monoclinic As2Te3, (001) plane strained biaxially by +2%, remaining dimensions unchanged / rVV10 / strain energy 5.327 meV per atom / average in-plane stress (tensile positive) 1.325 GPa